Calculated properties

r²SCAN gives ε-NiIn (P6/mmm) a states at the Fermi level of 0.42 per eV per atom.
r²SCAN shifted to the HSE06 gap predicts that NaGaSiS4 (Cmcm) has an onset of direct absorption at 1 per μm of 3.58 eV, a theoretical onset above band gap of 0.61 eV, an onset of direct absorption at 10 per μm of 4.87 eV, a direct absorption at 589 nm of 0.00 per μm and an efficiency of an ideal solar cell 0.5 μm thick by direct absorption of 1.0 %.